Calculated properties

C2GaW3 (space group #194) | r2SCAN | density of states within about 0.4 eV of the Fermi level 0.567 states/eV per atom | shear modulus (Hill average) 106.9 GPa | Young's modulus (Hill average) 281.8 GPa | elastic constant C11 394.4 GPa | elastic constant C12 193.3 GPa | elastic constant C13 192.6 GPa